Simulation summary

NbBiPb2O6 in P4/mmm | DFT (PBE) | density 8.644 g/cm³ | average nearest-neighbor distance ⟨dNN⟩ 2.250 angstrom | a 4.280 angstrom | c lattice constant 8.516 angstrom | mean distance d_avg of the 12 nearest atoms from the Pb site 3.024 angstrom